Calculated properties

Calculations on a neutral Sn vacancy in AgCuNiSn (space group P21/m) (32-atom cell) with DFT-r2SCAN yield a density of states N(E) averaged over approximately E<sub>F</sub> ± 0.4 eV of 0.428 states/eV per atom. Calculations on neutral hydrogen in an interstitial position in intermetallic Ba<sub>2</sub>Rh (space group #164) (27-atom cell) with SCAN+rVV10 yield a density of states N(E) averaged over approximately E<sub>F</sub> ± 0.4 eV of 0.593 states/eV per atom.